SevenNet-l3i5 (machine-learned potential) predicts that Ti2CoCuAl4 (R-3m, No. 166) (remark: without LO-TO splitting) has a highest Γ-point phonon frequency of 369 1/cm. PBEsol predicts that Hf3ZrO8 (P-4m2, No. 115) (-3% (110) biaxial strain) (remark: without LO-TO splitting) has a highest Γ-point phonon frequency of 712 1/cm. LDA predicts that Rb2NaBi (P6_3/mmc, No. 194) (remark: without LO-TO splitting) has a highest Γ-point phonon frequency of 145 1/cm. EAM (force field) gives MoAg4 (I4/m, No. 87) (remark: without LO-TO splitting) a highest Γ-point phonon frequency of 170 1/cm. rVV10 gives C10H4Br2N4S4 (P2_1/c, No. 14) (pressurized to 3 GPa) (remark: without LO-TO splitting) a highest Γ-point phonon frequency of 3184 1/cm. HSE06 predicts that Ni5GaP (P4/mmm, No. 123) (remark: without LO-TO splitting) has a highest Γ-point phonon frequency of 404 1/cm. PBEsol gives CaLi2SiTe4 (I-42m, No. 121) (remark: without LO-TO splitting) a highest Γ-point phonon frequency of 353 1/cm. PET-MAD-S 1.6 (machine-learned potential) predicts that AgGa2S3Br (Cm, No. 8) (remark: without LO-TO splitting) has a highest Γ-point phonon frequency of 361 1/cm. PET-OMat-S (machine-learned potential) gives HgCdSTe (R3m, No. 160) (+2% (0001) biaxial strain) (remark: without LO-TO splitting) a highest Γ-point phonon frequency of 238 1/cm. PET-OMat-S (machine-learned potential) gives Zr2IrCo (P4/mmm, No. 123) (remark: without LO-TO splitting) a highest Γ-point phonon frequency of 206 1/cm. PET-MAD-S 1.6 (machine-learned potential) predicts that CsTcBr6 (R-3m, No. 166) (remark: without LO-TO splitting) has a highest Γ-point phonon frequency of 229 1/cm. MACE-MPA-0 (machine-learned potential) gives YWN3 (C2/m, No. 12) (remark: doubtful: it relaxed to a cell whose proportions differ from the given one's by over 8%; without LO-TO splitting) a highest Γ-point phonon frequency of 887 1/cm. r2SCAN gives Na2MgTiS4 (I-42m, No. 121) (remark: without LO-TO splitting) a highest Γ-point phonon frequency of 428 1/cm. SevenNet-l3i5 (machine-learned potential) predicts that Nb5CuAl4 (P4/mmm, No. 123) (remark: without LO-TO splitting) has a highest Γ-point phonon frequency of 324 1/cm. PBEsol predicts that NbNi2Al (P4/mmm, No. 123) (remark: without LO-TO splitting) has a highest Γ-point phonon frequency of 327 1/cm. SevenNet-l3i5 (machine-learned potential) predicts that AgLa2O3H (Immm) (remark: without LO-TO splitting) has a highest Γ-point phonon frequency of 1139 1/cm. PET-OMAD-S (machine-learned potential) predicts that TiPbSe (P4/nmm, No. 129) (remark: without LO-TO splitting) has a highest Γ-point phonon frequency of 269 1/cm. MACE-MPA-0 (machine-learned potential) predicts that Ag5Zn3 (P2/m, No. 10) (remark: without LO-TO splitting) has a highest Γ-point phonon frequency of 154 1/cm. PET-MAD-S 1.6 (machine-learned potential) predicts that a sheet of MgCl2 (+1% biaxial strain in its plane) (remark: without LO-TO splitting) has a highest Γ-point phonon frequency of 382 1/cm. PBEsol predicts that NbMo2Mn6Si3 (C2/m, No. 12) (remark: without LO-TO splitting) has a highest Γ-point phonon frequency of 362 1/cm. rev-vdW-DF2 predicts that Ba4Se3 (R-3m) (remark: without LO-TO splitting) has a highest Γ-point phonon frequency of 139 1/cm. EAM (force field) predicts that MoWPt4 (C2/m) (remark: without LO-TO splitting) has a highest Γ-point phonon frequency of 193 1/cm. PET-OMat-S (machine-learned potential) predicts that Ca2HfSe4 (P2_1/m, No. 11) (remark: without LO-TO splitting) has a highest Γ-point phonon frequency of 272 1/cm. PET-OMat-S (machine-learned potential) gives La2PdNiPb2 (P-6m2, No. 187) (remark: without LO-TO splitting) a highest Γ-point phonon frequency of 153 1/cm. PET-OMat-S (machine-learned potential) predicts that Ti2CoZn (P4/mmm, No. 123) (remark: without LO-TO splitting) has a highest Γ-point phonon frequency of 262 1/cm. MACE-MPA-0 (machine-learned potential) predicts that K5AuP2 (R-3m, No. 166) (remark: without LO-TO splitting) has a highest Γ-point phonon frequency of 282 1/cm. r2SCAN predicts that Sc2V3Fe (P6_3/mmc, No. 194) (remark: without LO-TO splitting) has a highest Γ-point phonon frequency of 283 1/cm. MACE-MPA-0 (machine-learned potential) predicts that Pt2CoAl4 (P4/mmm, No. 123) (remark: without LO-TO splitting) has a highest Γ-point phonon frequency of 349 1/cm. PBEsol predicts that MoPd8 (I4/mmm, No. 139) (remark: without LO-TO splitting) has a highest Γ-point phonon frequency of 220 1/cm. SevenNet-l3i5 (machine-learned potential) predicts that RbKNaP (P6_3mc, No. 186) (remark: without LO-TO splitting) has a highest Γ-point phonon frequency of 175 1/cm. MACE-MPA-0 (machine-learned potential) gives KAl2TaO6 (R-3, No. 148) (remark: without LO-TO splitting) a highest Γ-point phonon frequency of 866 1/cm. PBEsol gives GaAl4N5 (I-4, No. 82) (remark: without LO-TO splitting) a highest Γ-point phonon frequency of 721 1/cm.